Calculated properties

With PET-OMat-S (machine-learned potential), we obtain for Hg2ZnTe3 (C2) a minimum optical phonon frequency ω_min at the Γ point (imaginary modes negative) of 23.67 1/cm.